Computed values

| Formula | Space group | Case | Method | Remark | Result |
|---|---|---|---|---|---|
| TaIr | #51 | vanadium atom occupying an Ir lattice site (site 2 of 2), doped with 16.7% vanadium | hybrid DFT (HSE06) | - | D(E) averaged from about 0.4 eV below to about 0.4 eV above E_F 0.507 states/eV per atom |
| Y3GaN | #166 | Al(Ga) defect, sublattice concentration 1/7 | DFT (r2SCAN) | - | ΔE_sub 0.3 eV |
| MgAs2 | #33 | - | hybrid DFT (HSE06) | - | formation enthalpy -0.4 eV/atom |
| NbWV2S8 | Pmm2 | - | PBEsol+DMFT | - | largest lasting magnetic moment of any d shell in the paramagnetic regime 0.747 Bohr magnetons; largest instantaneous d-shell magnetic moment 1.900 Bohr magnetons |
| ordered GaP0.5Sb0.5 | #156 | S(Sb) defect (site 2 of 2), sublattice concentration 1/8 | DFT-PBEsol | doubtful | ΔE_sub -0.5 eV |
| La3CoAl3Si2 | P-62m | - | DFT (r2SCAN) | - | formation enthalpy -0.6 eV/atom |
| α-VIr | Cmmm | (100) surface, 5.8 Å film | HSE12s | - | calculated bandgap 0.0 eV |
| ZnSn2 | #225 | Sn(i)^× defect, 24-atom host supercell, Sn-rich regime | PET-OMat-S (machine-learned potential) | - | formation enthalpy 1.6 eV |
| MgAgSn | #139 | Pd(Ag) defect, sublattice concentration 1/10 | r²SCAN+rVV10 | - | D(E) averaged from about 0.4 eV below to about 0.4 eV above E_F 0.324 states/eV per atom |
| VPt | #123 | (101) surface plane, 6.6 Å slab | DFT (LDA) | - | E_vac − E_F 5.1 eV |
| Ti4MnIr | - | film, in (110) orientation,, around 8 Å in thickness | DFT-PBEsol | - | lattice constant a 4.273 Å; lattice constant b 9.479 Å; average distance from each atom to its closest neighbor 2.491 Å; thickness d from the bottommost to the topmost atom 6.540 Å |
| Au6CuSn12 | #148 | - | SevenNet-l3i5 (machine-learned potential) | - | K_0 56 GPa |
| VPd2Cu | Fmmm | Mn substituting for V, 1 in 8 | DFT (r2SCAN) | - | ΔE_sub -0.3 eV |
| Mn2FeSn | #216 | (110) surface plane, 8.4 Å slab | PBEsol+DMFT | - | largest lasting magnetic moment of any d shell in the paramagnetic regime 3.885 Bohr magnetons; largest instantaneous d-shell magnetic moment 3.963 Bohr magnetons |
| MoFe4 | I4/m | (110) surface, 4.5 Å film | DFT-PBEsol | - | D(E) averaged from about 0.2 eV below to about 0.2 eV above E_F 1.179 states/eV per atom; spin polarization P close to the Fermi level -40.76 %; highest spin moment of any atom 2.558 Bohr magnetons |
| Be2Hf | P6/mmm | (11-20) surface, 9.4 Å film | DFT (r2SCAN) | - | surface energy per unit area 2.8 J/m² |
| rhombohedral antimony telluride | - | Be(Sb) defect, sublattice concentration 1/14 | r²SCAN+D3(BJ) | - | ΔE_sub 0.4 eV |
| Pb8Te | #139 | (001) surface plane, 10.0 Å slab | PET-MAD-S 1.6 (machine-learned potential) | - | surface energy per unit area 0.3 J/m² |
| W2MoVS8 | #44 | Vac(S)^× defect (site 4 of 4), 24 atoms per supercell | optB88-vdW | - | D(E) averaged from about 0.4 eV below to about 0.4 eV above E_F 0.286 states/eV per atom; spin polarization P close to the Fermi level -2.54 %; total spin moment m_s of the cell 0.629 Bohr magnetons; highest spin moment of any atom 0.371 Bohr magnetons |
| Cs2Po5 | #12 | (001) surface plane, 15.9 Å slab | vdW-DF-C09 | doubtful: the gap is so narrow that the bands may be crossed or inverted | calculated min. direct gap 0.023 eV |
| La3ScN2O3 | #8 | - | hybrid DFT (HSE06) | - | volumetric mass density 5.626 g/cc; average distance from each atom to its closest neighbor 2.293 Å; lattice constant a 12.08 Å; lattice constant b 3.543 Å; c lattice constant 8.896 Å; conventional unit-cell parameter β 123.5 degrees |
| ordered In0.5Ga0.5Se0.875Te0.125 | #1 | V(In)^× defect (site 2 of 4), 32 atoms per supercell | r²SCAN+D3(BJ) | - | mean outward relaxation of the nearest neighbours around the defect -0.029 Å; maximum host-atom displacement 0.745 Å |
| Na2CrF4 | #14 | (010) surface plane, 14.0 Å slab | DFT (r2SCAN) | - | surface energy per unit area 0.5 J/m² |
| BaAgAlGaSn | #5 | - | DFT (r2SCAN) | - | lattice constant a 6.545 Å; lattice constant b 11.76 Å; c lattice constant 4.574 Å; volumetric mass density 6.093 g/cc; average distance from each atom to its closest neighbor 2.877 Å; mean interatomic distance between gallium and its 4 nearest neighbouring atoms 2.762 Å |
| Cs2MnBr6 | #225 | (110) surface plane, 11.2 Å slab | HISS | - | calculated bandgap 1.4 eV |
| BaNi2P4 | I4/mmm | - | DFT-PBEsol | doubtful | D(E) averaged from about 0.4 eV below to about 0.4 eV above E_F 0.351 states/eV per atom |
| ordered Sr0.5Ca0.5AgF4 | #97 | - | BEEF-vdW | - | D(E) averaged from about 0.4 eV below to about 0.4 eV above E_F 0.448 states/eV per atom |
| Cd5HgS4Te2 | #1 | Cl(S) defect (site 3 of 4), sublattice concentration 1/16 | hybrid DFT (HSE06) | - | ΔE_sub 0.4 eV |
| ordered Ge2.5Si2.5C | #1 | V(Ge)^× defect (site 2 of 5), supercell size: 48 atoms, reference: pure elements | DFT-PBEsol | - | formation enthalpy 0.5 eV |
| Ru3Ir | #187 | (11-20) surface plane, 6.7 Å slab | hybrid DFT (HSE06) | - | D(E) averaged from about 0.2 eV below to about 0.2 eV above E_F 0.769 states/eV per atom |
| ordered MnAl2.5Ga0.5 | #65 | - | DFT-PBEsol | - | formation enthalpy -0.2 eV/atom |
| TeSe2O6 | #14 | - | DFT-PBEsol | - | formation enthalpy -0.9 eV/atom |